We ran N12 on a Zn-on-Co substitution (Zn$_{\mathrm{Co}}$) in CoCu$_7$ (P4/mmm, #123) (1 in 4) and found that its density of states within about 0.4 eV of the Fermi energy is 0.509 states/eV per atom, its DOS spin polarization near E$_F$ is -37.11 %, its net spin magnetisation per cell is 2.243 Bohr magnetons and its maximum site-projected spin moment is 0.904 Bohr magnetons. When a P-on-As substitution (P$_{\mathrm{As}}$) (site 3 of 3) in Ba$_2$Au$_3$CuAs$_4$ (C222, #21) (1 in 12) is calculated with DFT (PBEsol), the density of states within about 0.4 eV of the Fermi energy is 0.354 states/eV per atom. We ran hybrid DFT (HSE06) on HfMn$_2$ (P6$_3$/mmc, #194) and found that its density of states within about 0.4 eV of the Fermi energy is 0.538 states/eV per atom, its DOS spin polarization near E$_F$ is -9.23 % and its maximum site-projected spin moment is 3.005 Bohr magnetons. We ran SCAN+rVV10 on Hg substituting for Zn in BaAg2Zn2 (I4/mmm) (1 in 10) and found that its density of states within about 0.4 eV of the Fermi energy is 0.457 states/eV per atom. We ran TASK on a Hf-on-Ca substitution (Hf$_{\mathrm{Ca}}$) (14-fold site) in Ca$_3$Pd$_2$ (R$\bar{3}$, #148) (1 in 18) and found that its density of states within about 0.4 eV of the Fermi energy is 0.387 states/eV per atom. When a N-on-C substitution (N$_{\mathrm{C}}$) (site 2 of 4) in Hf$_5$Ti$_2$C$_7$ (C2/m, #12) (1 in 21) is calculated with r2SCAN+SOC, the density of states within about 0.4 eV of the Fermi energy is 0.125 states/eV per atom. When ordered Hf$_{1.5}$Ti$_{1.5}$Al$_{0.5}$In$_{0.5}$ (Pmm2, #25) is calculated with DFT (PBEsol), the density of states within about 0.4 eV of the Fermi energy is 1.007 states/eV per atom and the E$_{mix}$ (ref. Hf$_3$Ti$_3$Al$_2$ and Hf$_3$Ti$_3$In$_2$, both Pmm2) is 10.91 meV atom⁻¹. When Li substituting for Al in AlB2 (P6/mmm) (1 in 24) is calculated with hybrid DFT (HSE06), the density of states within about 0.4 eV of the Fermi energy is 0.098 states/eV per atom. We ran DFT (r2SCAN) on a neutral Cu-on-Mo antisite defect (Cu$_{\mathrm{Mo}}$) (next to 12 Al) in Mo$_2$CuAl$_9$ (P312, #149) (36-atom cell) and found that its density of states within about 0.4 eV of the Fermi energy is 0.379 states/eV per atom. We ran r2SCAN+SOC on the neutral Ta vacancy (V$_{\mathrm{Ta}}$) (site 2 of 2) in Ta$_3$Mo$_5$ (P4/mmm, #123) (32-atom cell) and found that its density of states within about 0.4 eV of the Fermi energy is 0.673 states/eV per atom. When the neutral Zn vacancy (V$_{\mathrm{Zn}}$) in Sr$_2$AgZn (P4/mmm, #123) (32-atom cell) is calculated with N12, the density of states within about 0.4 eV of the Fermi energy is 0.759 states/eV per atom. When Ba2Pt2Al3 (C2/m) is calculated with DFT (PBEsol), the density of states within about 0.4 eV of the Fermi energy is 0.561 states/eV per atom, the shear modulus (VRH average) is 31.54 GPa, the Young's modulus E in the Hill approximation is 82.08 GPa, the highest zone-center phonon frequency of the computed cell is 322.7 cm-1, the Poisson's ratio from the Hill-averaged bulk and shear moduli is 0.301 and the polycrystalline P-wave velocity is 3.823 km s⁻¹. We ran DFT (r2SCAN) on Hf$_2$Pt$_3$Ni$_3$ (P6$_3$/mmc, #194) and found that its density of states within about 0.4 eV of the Fermi energy is 0.195 states/eV per atom. We ran HISS on a Zr-on-Ca substitution (Zr$_{\mathrm{Ca}}$) in CaCu$_4$In (F$\bar{4}$3m, #216) (1 in 4) and found that its density of states within about 0.4 eV of the Fermi energy is 0.271 states/eV per atom. We ran DFT (PBEsol) on a N-on-C substitution (N$_{\mathrm{C}}$) in Mn$_3$SnC (Pm$\bar{3}$m, #221) (1 in 7) and found that its density of states within about 0.4 eV of the Fermi energy is 0.804 states/eV per atom, its DOS spin polarization near E$_F$ is -28.77 %, its net spin magnetisation per cell is 19.91 Bohr magnetons and its maximum site-projected spin moment is 0.947 Bohr magnetons. We ran DFT (LDA) on Ni substituting for Rh in Rh2Pd (I4/mmm) (1 in 18) and found that its density of states within about 0.4 eV of the Fermi energy is 1.672 states/eV per atom, its DOS spin polarization near E$_F$ is -0.05 %, its net spin magnetisation per cell is 0.404 Bohr magnetons and its maximum site-projected spin moment is 0.094 Bohr magnetons. We ran HSEsol on SrAgO2 (P4/mmm) and found that its density of states within about 0.4 eV of the Fermi energy is 0.125 states/eV per atom. We ran DFT (r2SCAN) on In substituting for Al (3-fold site) in IrAl3 (P63/mmc) (4.17% In) and found that its density of states within about 0.4 eV of the Fermi energy is 0.186 states/eV per atom. We ran DFT (PBEsol) on Ti$_3$Cr$_5$ (Im$\bar{3}$m, #229) and found that its density of states within about 0.4 eV of the Fermi energy is 1.408 states/eV per atom, its DOS spin polarization near E$_F$ is -15.29 % and its maximum site-projected spin moment is 0.600 Bohr magnetons. When a neutral native Ca interstitial (Ca$_{\mathrm{i}}$) in Ca$_2$Pt$_3$AlGe$_4$ (P$\bar{4}$m2, #115) (30-atom cell) is calculated with r2SCAN+SOC, the density of states within about 0.4 eV of the Fermi energy is 0.334 states/eV per atom. We ran DFT (PBEsol) on the neutral Yb vacancy (V$_{\mathrm{Yb}}$) in C15 YbFe$_2$ (24-atom cell) (remark: doubtful) and found that its density of states within about 0.4 eV of the Fermi energy is 3.071 states/eV per atom. We ran r2SCAN-L on Ir substituting for Rh in WRh3 (P63/mmc) (1 in 18) (remark: doubtful: the average over energy may be far from the value at the Fermi level itself, and can even change the other way) and found that its density of states within about 0.4 eV of the Fermi energy is 0.719 states/eV per atom. We ran DFT (r2SCAN) on the neutral Pd vacancy (V$_{\mathrm{Pd}}$) in ZrRhPdAu (Pmmm, #47) (32-atom cell) (remark: doubtful: the average over energy may be far from the value at the Fermi level itself, and can even change the other way) and found that its density of states within about 0.4 eV of the Fermi energy is 0.364 states/eV per atom. When a Ca-on-Fe substitution (Ca$_{\mathrm{Fe}}$) (next to 4 Al and 4 Fe) in D03-ordered Fe$_3$Al (1 in 24) is calculated with DFT (LDA), the density of states within about 0.4 eV of the Fermi energy is 1.124 states/eV per atom, the DOS spin polarization near E$_F$ is -15.28 %, the net spin magnetisation per cell is 42.03 Bohr magnetons and the maximum site-projected spin moment is 2.263 Bohr magnetons.